Calculated properties

1. c-Si, ruthenium interstitial, charge +1, spin 1/2, about D2d symmetry, nucleus: Si with 4 Si at 2.35 to 2.38 Å and 1 Ru at 2.77 Å, 2.77 Å from the atom with the most spin, mean of 2 alike: DD-PBE0 on HSE06 geometries N↑ − N↓ in the atom's Voronoi cell 0.023 electrons
2. 4H-SiC in P63mc, P on Si's site next to interstitial C, 4H polytype, charge 0, spin 1/2, on the hexagonal site of Si, about Cs symmetry, nucleus: Si with 4 C at 1.83 to 1.89 Å, 3.62 Å from the atom with the most spin, mean of 2 alike: DD-PBE0 on HSE06 geometries N↑ − N↓ in the atom's Voronoi cell 0.004 electrons